Simulation summary

[LC-ωPBE] quartz (silica) (P3221), Si-site Na, dopant: Na, 5.56% (remark: doubtful: the cell's symmetry or starting geometry may have kept it from a lower structure): calculated largest energy gap near the Fermi level = 5.577 eV, calculated HOMO-LUMO gap = 5.577 eV, total spin moment per cell = 3 μB, maximum local spin moment = 0.734 μB; vs experimental value: undoped SiO2 (quartz, P3121): band gap 9.0 eV (approximate)
[DFT-PBEsol] Mg5Zn (P-6m2), (11-20) surface, 7.8 Å film: work function = 3.6 eV
[DFT-r2SCAN] vanadium(III) fluoride (Pm-3m), neutral F monovacancy, 32-atom host supercell (remark: doubtful): DOS near EF (about ±0.4 eV) = 0.332 states/eV per atom
[DFT-PBEsol] NiBe5MgO8 (Immm): CBM effective mass = 0.86 m_0
[DFT-r2SCAN] InPd7Sb2As2 (C2/m): shortest interatomic distance d_min = 2.439 angstrom
[DFT-r2SCAN] InCuPdRh (F-43m), Rh-site Ag, 1 in every 8 substituted: lattice parameter a = 6.218 angstrom, mean dopant–neighbour distance over the 8 closest atoms = 2.744 angstrom, change in cell volume per atom = 0.981 %
[PET-OMat-S+D3(BJ) (machine-learned potential)] In5P2As3 (I-4m2), (100) surface, 8.5 Å film: surface energy σ = 0.7 J m-2
[DFT-r2SCAN] AlYN2 (Pna21), (010) surface, 10.5 Å thick film: valence band maximum below the vacuum level = 4.0 eV